Compound	System	Method	Remark	Energy relative to the wurtzite phase [meV per formula unit]
B1-phase AlN with Yb occupying 16.7% of cation sites	stress-free, one quasi-random Al40Yb8N48 cell	r²SCAN+rVV10	this method missed its lab check	327.0
layered hexagonal (held flat) AlN with Mg on 12.5% of the cation sites and Ti on 12.5% of the cation sites	stress-free, one quasi-random Al36Mg6Ti6N48 cell	r2SCAN	not checked against measurements	107.0
zinc blende AlN with Mg on 4.17% of the cation sites and Sn on 4.17% of the cation sites	stress-free, one quasi-random Al44Mg2Sn2N48 cell	r2SCAN	not checked against measurements	56.2
Cd-doped layered hexagonal ZnO (33.3% of cation sites, layers held flat)	stress-free, one quasi-random Zn32Cd16O48 cell	r2SCAN	not checked against measurements	96.8
zinc blende GaN doped with Ge on 18.8% of cation sites, charge-compensated by cation vacancies on 6.25% of cation sites	stress-free, one quasi-random Ga36Ge9N48 cell	r2SCAN	not checked against measurements	27.8
rock salt GaN with Sc on 33.3% of the cation sites	stress-free, one quasi-random Ga32Sc16N48 cell	LDA	the same calculation in r2SCAN+rVV10 missed its lab check	331.6
AlN, layered hexagonal, buckling suppressed by constraint, cation-site dopants Zn (8.33%) and Si (8.33%)	stress-free, one quasi-random Al40Zn4Si4N48 cell	LDA	not checked against measurements	219.6
Y-doped layered hexagonal Al0.83Sc0.17N (12.5% of cation sites, layers held flat)	stress-free, one quasi-random Al34Sc8Y6N48 cell	r2SCAN	not checked against measurements	152.1